Simulation summary

Within r2SCAN, the He interstitial in Ru2Al3 (I4/mmm) (most stable position, He coordination: 2 Ru) is found to have a Bader charge of He of -0.15 e and a Bader volume of He of 3.9 Å³.